At the r2SCAN+rVV10 level, the reaction Hf(CH3)3* + Cl* + CH4(g) → Hf(CH3)4* + HCl(g) at a top Hf atom (originally bonded to 4 O and 3 Cl) on chlorinated monoclinic HfO$_{2}$($\bar{1}$11) surface at a Cl coverage of 9.2 nm⁻² (cell area 1.31 nm²) (remark: not checked against measurements; includes the strain of a crowded layer; may include a rearrangement of the surface) shows a reaction energy of ligand uptake of 2.51 eV.
At the hybrid DFT (HSE06) level, Re on Ta's site in B-Ta2O5 (C2/c) (with the pure elements as reservoirs) (remark: a hybrid suits this metal reservoir poorly; not checked against measurements) shows a ΔH$_{f}$ (E$_{F}$ = E$_{VBM}$ + E$_{g}$/2) of 5.29 eV, a favoured charge state with the Fermi energy at the middle of the band gap of 2 e, a formation energy at the VBM for charge state +2 of 0.53 eV, a formation energy at the VBM for charge state +1 of 2.97 eV, a formation energy at the VBM for charge state 0 of 5.79 eV and a formation energy at the VBM for charge state -1 of 8.83 eV.